Calculated properties

HISS gives PbGeSi₄ (Cm, #8) a calculated direct gap Eg,dir of 0.986 eV.
r²SCAN0 predicts that TiSi₂C₃ (P3m1, #156) has a calculated direct gap Eg,dir of 2.910 eV.
DFT (PBEsol) gives karrooite (magnesium dititanate) (Cmcm, #63) a softest optical mode frequency at q = 0 (negative if unstable) of 115.4 cm⁻¹, an average κL at room temperature of 8.712 W m-1 K-1 and a κl,avg (300 K, no isotope scattering) of 8.745 W m-1 K-1.
r2SCAN meta-GGA gives Nb₂WVC₄ (Cm, #8) a density of electronic states g(E) within roughly 0.2 eV on either side of the Fermi level of 0.596 states/eV per atom.
DFT-LDA gives Ca₂PCl (R3̄m, #166) a compression modulus of 44 GPa.
r2SCAN meta-GGA gives BeCuAgSiS₄ (I4̄, #82) an average high-frequency dielectric constant of 6.237 and a mean long-wavelength refractive index of 2.497.
vdW-DF3-opt2 predicts that HfSi (hafnium monosilicide) (P6₃/mmc, #194) has a calculated band-gap energy of 0.00 eV.
DFT (PBEsol) gives YMo₂B₆ (P6/mmm, #191) a softest optical mode frequency at q = 0 (negative if unstable) of 165.9 cm⁻¹.
PET-OMat-S (machine-learned potential) gives MgCu (P4/mmm, #123) (lattice parameters set to MgNi values) (remark: doubtful: it relaxed to a cell whose proportions differ from the given one's by over 8%; without LO-TO splitting) a highest-frequency Γ mode without LO–TO splitting of 281 cm⁻¹.
HSE06 hybrid DFT predicts that ScPtPd₂ (P4/mmm, #123) (at p = 5 GPa) has a mean atomic volume of 15.3 Å3/atom.
r2SCAN meta-GGA gives In₃AsSb₂ (P3m1, #156) a density of electronic states g(E) within roughly 0.2 eV on either side of the Fermi level of 0.029 states/eV per atom, a G_Hill of 23.81 GPa, a VRH-averaged elastic modulus E of 61.19 GPa, a stiffness matrix element C11 of 83.32 GPa, a stiffness matrix element C12 of 31.20 GPa and a stiffness matrix element C13 of 26.73 GPa.
HSE06 hybrid DFT gives SrMgAu₂Si₂ (P3̄m1, #164) a mean atomic volume of 20.3 Å3/atom.
PET-OMat-S (machine-learned potential) predicts that PtRh₄Au₄ (I4/mmm, #139) has a ΘD (elastic) of 238.7 K.
AM05 gives AuCu (C2/m) a density of electronic states g(E) within roughly 0.4 eV on either side of the Fermi level of 0.292 states/eV per atom.
PET-OMAD-S (machine-learned potential) predicts that HfZrTiN2 (R3m) has a softest optical mode frequency at q = 0 (negative if unstable) of 110.0 cm⁻¹.
r2SCAN meta-GGA gives FrLuSe₂ (R3̄m, #166) (biaxial ε∥ = -0.8%, (101̄0) plane) an E_strained − E_unstrained of 1.109 meV atom⁻¹ and a mean in-plane normal stress in the tension-positive convention of -0.710 GPa.